| Formula | Space group | Method | Remark | Result |
|---|---|---|---|---|
| RbFeO<sub>3</sub> | R-3m | MACE-MPA-0 (machine-learned potential) | - | G<sub>Hill</sub> 19.18 GPa; VRH-averaged elastic modulus E 50.58 GPa; C<sub>11</sub> 85.45 GPa; C<sub>12</sub> 33.18 GPa; C<sub>13</sub> 19.25 GPa; C<sub>33</sub> 103.9 GPa |
| zinc-blende BeSe | - | LDA | - | G<sub>Hill</sub> 56.16 GPa; VRH-averaged elastic modulus E 137.7 GPa; C<sub>11</sub> 137.4 GPa; C<sub>12</sub> 56.96 GPa; C<sub>44</sub> 70.22 GPa; max. Γ phonon freq. (computed cell) 620.3 cm-1 |
| Cd7S6Se | R3m | Stillinger-Weber (force field) | - | G<sub>Hill</sub> 39.86 GPa; VRH-averaged elastic modulus E 97.88 GPa; C<sub>11</sub> 115.8 GPa; C<sub>12</sub> 33.80 GPa; C<sub>13</sub> 30.09 GPa; C<sub>33</sub> 119.7 GPa |
| Ca3CdO4 | Pmmm | PBEsol | - | G<sub>Hill</sub> 70.01 GPa; VRH-averaged elastic modulus E 176.2 GPa; Poisson's ratio (Voigt–Reuss–Hill average) 0.258; v<sub>L</sub> (polycrystal) 6.820 km/s; aggregate shear-wave velocity V<sub>S</sub> 3.894 km/s |
| VMoGe4 | C2/m | PET-OMat-S (machine-learned potential) | - | G<sub>Hill</sub> 112.5 GPa; VRH-averaged elastic modulus E 268.0 GPa; max. Γ phonon freq. (computed cell) 259.5 cm-1; Poisson's ratio (Voigt–Reuss–Hill average) 0.191; v<sub>L</sub> (polycrystal) 6.068 km/s; aggregate shear-wave velocity V<sub>S</sub> 3.752 km/s |
| ordered RbBr<sub>0.2</sub>I<sub>0.8</sub> | I4/mmm | PET-MAD-S 1.6 (machine-learned potential) | - | G<sub>Hill</sub> 6.54 GPa; VRH-averaged elastic modulus E 16.27 GPa; C<sub>11</sub> 18.88 GPa; C<sub>12</sub> 10.80 GPa; C<sub>13</sub> 1.87 GPa; C<sub>33</sub> 28.13 GPa |
| Ni<sub>4</sub>NbV<sub>3</sub> | I4/mmm | SevenNet-0 (machine-learned potential) | - | G<sub>Hill</sub> 43.19 GPa; VRH-averaged elastic modulus E 120.6 GPa; C<sub>11</sub> 239.8 GPa; C<sub>12</sub> 160.9 GPa; C<sub>13</sub> 163.6 GPa; C<sub>33</sub> 303.9 GPa |
| RbNaCu<sub>2</sub>Se<sub>2</sub> | P-3m1 | PBEsol | - | G<sub>Hill</sub> 23.56 GPa; VRH-averaged elastic modulus E 59.33 GPa; C<sub>11</sub> 113.1 GPa; C<sub>12</sub> 46.15 GPa; C<sub>13</sub> 16.23 GPa; C<sub>33</sub> 42.30 GPa |
| Li3BiTe4 | Cmmm | PET-OMAD-S (machine-learned potential) | - | G<sub>Hill</sub> 20.93 GPa; VRH-averaged elastic modulus E 53.01 GPa; Poisson's ratio (Voigt–Reuss–Hill average) 0.267; v<sub>L</sub> (polycrystal) 3.289 km/s; aggregate shear-wave velocity V<sub>S</sub> 1.855 km/s; θ<sub>D</sub> from the mean sound velocity 209.4 K |
| Ta5Fe | Cmmm | MACE-MPA-0 (machine-learned potential) | - | G<sub>Hill</sub> 55.61 GPa; VRH-averaged elastic modulus E 153.8 GPa; Poisson's ratio (Voigt–Reuss–Hill average) 0.383; v<sub>L</sub> (polycrystal) 4.323 km/s; aggregate shear-wave velocity V<sub>S</sub> 1.883 km/s; θ<sub>D</sub> from the mean sound velocity 246.4 K |
| Zr<sub>3</sub>IrRh<sub>2</sub>Zn<sub>3</sub> | P-62m | PBEsol | - | G<sub>Hill</sub> 40.78 GPa; VRH-averaged elastic modulus E 112.5 GPa; C<sub>11</sub> 236.5 GPa; C<sub>12</sub> 147.3 GPa; C<sub>13</sub> 145.9 GPa; C<sub>33</sub> 145.8 GPa |
| Cd2HgSSe2 | P3m1 | Stillinger-Weber (force field) | - | G<sub>Hill</sub> 29.26 GPa; VRH-averaged elastic modulus E 74.76 GPa; C<sub>11</sub> 97.52 GPa; C<sub>12</sub> 35.87 GPa; C<sub>13</sub> 33.77 GPa; C<sub>33</sub> 102.4 GPa |
| Cd<sub>6</sub>STe<sub>5</sub> | C2/m | MACE-MPA-0 (machine-learned potential) | - | G<sub>Hill</sub> 17.20 GPa; VRH-averaged elastic modulus E 45.40 GPa; Poisson's ratio (Voigt–Reuss–Hill average) 0.320; v<sub>L</sub> (polycrystal) 3.105 km/s; aggregate shear-wave velocity V<sub>S</sub> 1.599 km/s; θ<sub>D</sub> from the mean sound velocity 176.3 K |
| Ti2Ru3Bi2 | R3m | PBEsol | - | G<sub>Hill</sub> 68.34 GPa; VRH-averaged elastic modulus E 181.2 GPa; C<sub>11</sub> 273.4 GPa; C<sub>12</sub> 133.0 GPa; C<sub>13</sub> 122.0 GPa |
| HfCrSi2C4 | P3m1 | SevenNet-0 (machine-learned potential) | doubtful: the cell is unstable against strain in DFT | G<sub>Hill</sub> 64.28 GPa; VRH-averaged elastic modulus E 174.2 GPa; C<sub>11</sub> 296.1 GPa; C<sub>12</sub> 145.0 GPa; C<sub>13</sub> 147.9 GPa; C<sub>33</sub> 327.7 GPa |
| Cr<sub>2</sub>Zn | I4/mmm | PET-OMat-S (machine-learned potential) | not the ground state; doubtful: the cell is unstable against strain in DFT | G<sub>Hill</sub> 40.35 GPa; VRH-averaged elastic modulus E 53.51 GPa; C<sub>11</sub> 71.55 GPa; C<sub>12</sub> -63.06 GPa; C<sub>13</sub> 2.07 GPa; C<sub>33</sub> 128.7 GPa |